* interstitial H in amorphous In-W oxide (In:W = 14:1): DD-PBE0 (remark: a learned potential made the glass; not checked against measurements; some of its traps are shallow in r2SCAN, and may ionise in a larger cell) std. dev. across sites of the relative energy of OH with two neighboring trapped electrons vs. the hydride (charge -1) 0.36 eV